{"formula": "4H-carborundum", "case": "P_C–As_Si center, h site of C, k site of Si, net magnetization 0 μB in the +2 charge state and 1 μB in the +1 charge state, +2 charge state in a metastable structure", "xc": "r2SCAN meta-GGA", "remark": "the same atoms are lower as another defect; one charge is never the lowest (negative U); the pair isn't bound at some charges; this method missed its lab check", "transition level above valence band (+2/+1) [eV]": 2.06, "transition level below conduction band (+2/+1) [eV]": 0.55}
{"formula": "orthorhombic HfO₂ (hafnium dioxide)", "sg": "Pca2₁, orthorhombic", "case": "Alᵢ", "xc": "G0W0@r²SCAN + r²SCAN relaxation energies", "remark": "a lower state may be missing; a charge may not be stable; the host's gap may be too narrow; the carriers probably lie mostly on the host's atoms; not converged with the cell's size; not checked against measurements", "transition level above valence band (-2/-3) [eV]": 5.66}
{"formula": "rutile GeO2", "sg": "P42/mnm", "case": "interstitial Au", "xc": "HSE06 hybrid DFT", "remark": "a lower state may be missing; spin-orbit coupling matters here, and is left out; less sure for a partly filled d or f shell; the host's gap may be too narrow; this method missed its lab check", "transition level above valence band (+4/+3) [eV]": 0.68, "transition level below conduction band (+4/+3) [eV]": 3.09, "transition level above valence band (+3/+2) [eV]": 1.19, "transition level below conduction band (+3/+2) [eV]": 2.59, "transition level above valence band (+2/+1) [eV]": 2.11, "transition level below conduction band (+2/+1) [eV]": 1.66}
{"formula": "bixbyite scandium(III) oxide", "case": "Rh_Sc, Wyckoff 8a site, 6-fold coordinated by O, mean neighbour distance 2.12 Å", "xc": "r²SCAN with HSE06 band edges", "remark": "less sure for a partly filled d or f shell; an unsure finite-size correction; the host's gap may be too narrow", "transition level above valence band (-2/-4) [eV]": 5.18, "transition level below conduction band (-2/-4) [eV]": 0.52}
{"formula": "HfZrO₄ (hafnium zirconate)", "sg": "P1̄, triclinic", "case": "Co_Zr, atomically ordered alloy", "xc": "DD-RSH-CAM", "remark": "less sure for a partly filled d or f shell; a charge may not be stable; this method missed its lab check", "transition level above valence band (+1/0) [eV]": 1.47, "transition level below conduction band (+1/0) [eV]": 5.06, "transition level above valence band (0/-1) [eV]": 1.53, "transition level below conduction band (0/-1) [eV]": 5.00}
{"formula": "ferroelectric lithium metaniobate", "sg": "R3c, rhombohedral", "case": "Sr_Li", "xc": "DD-RSH-CAM", "remark": "this method missed its lab check", "transition level above valence band (+1/0) [eV]": 5.28, "transition level below conduction band (+1/0) [eV]": 0.91}
{"formula": "CdTe (cadmium(II) telluride)", "case": "Cuᵢ", "xc": "r²SCAN+rVV10 with HSE06 band edges + a hydrogenic model with r²SCAN's band mass", "remark": "a lower state may be missing; spin-orbit coupling matters here, and is left out; less sure for a partly filled d or f shell", "transition level above valence band (+1/0) [eV]": 1.56, "transition level below conduction band (+1/0) [eV]": 0.01}
{"formula": "cubic CdMg₃Te₄", "sg": "P4̄3m, cubic", "case": "Sc_Cd, atomically ordered alloy", "xc": "HSE06 hybrid DFT", "remark": "spin-orbit coupling matters here, and is left out; less sure for a partly filled d or f shell; the host's gap may be too narrow; this method missed its lab check", "transition level above valence band (+1/0) [eV]": 2.15, "transition level below conduction band (+1/0) [eV]": 0.61}
{"formula": "cuprite (dicopper oxide)", "case": "Hᵢ–Zn_Cu center, ground-state structure at each charge state q", "xc": "r2SCAN meta-GGA", "remark": "not checked against measurements", "transition level above valence band (+1/0) [eV]": 0.05, "pressure coefficient of the transition level's height above the valence band (+1/0) [meV/GPa]": -3, "pressure coefficient of the transition level's depth below the conduction band (+1/0) [meV/GPa]": 21}
{"formula": "hexagonal La2O3", "sg": "P-3m1", "case": "vanadium (V, which isn't a vacancy) on La's site, net spin 3 μB at charge -1 and 4 μB at charge -2, in a metastable form at charge -2", "xc": "HISS", "remark": "the host itself traps this carrier about as well; this method missed its lab check", "transition level above valence band (-1/-2) [eV]": 5.59, "transition level below conduction band (-1/-2) [eV]": 0.31}
{"formula": "monoclinic ZrO2", "sg": "P21/c", "case": "Ca on Zr's site next to Ge on Zr's site, in its lowest form at each charge", "xc": "r2SCAN meta-GGA", "remark": "the pair may not be bound; its two charges lie on unlike sites or axes; not checked against measurements", "transition level above valence band (-2/-4) [eV]": 3.46, "pressure coefficient of the transition level's height above the valence band (-2/-4) [meV/GPa]": 47, "pressure coefficient of the transition level's depth below the conduction band (-2/-4) [meV/GPa]": -46}
{"formula": "2H-molybdenum(IV) selenide", "case": "Mnᵢ", "xc": "HSE06 hybrid DFT", "remark": "a lower state may be missing; a less sure level; less sure for a partly filled d or f shell; this method missed its lab check", "transition level above valence band (+2/+1) [eV]": 0.90, "transition level below conduction band (+2/+1) [eV]": 0.51}
{"formula": "AlN (aluminium nitride)", "case": "W_Al, M_tot = 4 μ_B at q = -1, M_tot = 5 μ_B at q = -2", "xc": "HISS", "remark": "this method missed its lab check", "transition level above valence band (-1/-2) [eV]": 5.76, "transition level below conduction band (-1/-2) [eV]": 0.86}
{"formula": "HfSiO4", "sg": "I41/amd", "case": "Pt on Si's site", "xc": "DD-RSH-CAM", "remark": "spin-orbit coupling matters here, and is left out; less sure for a partly filled d or f shell", "transition level above valence band (-1/-2) [eV]": 5.15, "transition level below conduction band (-1/-2) [eV]": 3.75}
{"formula": "cubic Zn₄SeS₃", "sg": "P4̄3m, cubic", "case": "P_S, atomically ordered alloy", "xc": "DD-RSH-CAM", "remark": "not converged with the cell's size; this method missed its lab check", "transition level above valence band (+1/0) [eV]": 0.75, "transition level below conduction band (+1/0) [eV]": 2.96}
{"formula": "cubic boron monophosphide", "case": "Ptᵢ", "xc": "DD-RSH-CAM", "remark": "a lower state may be missing; spin-orbit coupling matters here, and is left out; less sure for a partly filled d or f shell; this method missed its lab check", "transition level above valence band (+1/0) [eV]": 0.42, "transition level below conduction band (+1/0) [eV]": 1.54}